Formula & Space group & Case & Theory & Remark & Result \\
\hline
MgNbZn2 & P4/mmm & neutral magnesium on the niobium site, 32-site supercell, all Δμ = 0 relative to the elemental phases & optPBE-vdW & - & formation enthalpy 0.21 eV \\
YPtPdIn & P63mc & - & v2-sregTM & - & electronic DOS in a window of about ±0.4 eV centered on the Fermi energy 0.542 states/eV per atom \\
K2Mn3S4 & P2/c & neutral H interstitial, 36-atom cell & TM & not the ground state & computed widest DOS gap near the Fermi level EF 0.513 eV; computed HOMO-LUMO gap 0.513 eV \\
ordered Mg0.125Cd0.25Zn0.625O & Pm & neutral oxygen vacancy (site 2 of 8), 32-site supercell, all Δμ = 0 relative to the elemental phases & r2SCAN+rVV10 & - & formation enthalpy 4.37 eV \\